Computed values

compound	symmetry	theory	remark	volume [Å³ per atom]
Ge₄Hf₃Pd₄Zr	Cm	r²SCAN	-	17.5
BaSrAgBi	F-43m	HSE06	-	35.2
InSe2	C2/m	PET-OMat-S+D3(BJ) (machine-learned potential)	-	25.7
Zr3HfTi2Pd6	Cmmm	optB88-vdW	-	17.7
BaCuO₂	P4/mmm	SevenNet-0 (machine-learned potential)	-	15.6
Bi4Se3Te3	Cm	r²SCAN+D3(BJ)	-	31.9
Ag6Au2Al	Immm	vdW-DF2	-	19.7
SrAg5Se4	Immm	GGA-PBEsol	-	23.0
ordered Mg₀.₅Hg₀.₅O	R3̄m	revPBE0	-	13.7
NbW2Mo	Fm-3m	MACE-MPA-0 (machine-learned potential)	-	16.4
Cl₂F₂RbSc	P4/mmm	LDA	-	21.8
Cd3S2Te	Imm2	HSE06	-	28.4
ordered Hf₀.₅Zr₀.₅Ag	Cmm2	r²SCAN+SOC	-	19.6
Rb₂SnSrTe₄	I4̄2m	r²SCAN	-	39.8
Co3Ru3Ge2Si	P-62m	optPBE-vdW	-	13.1
CuNi₄	C2/m	GGA-PBEsol	doubtful: it relaxed to a cell whose proportions differ from the given one's by over 8%	10.5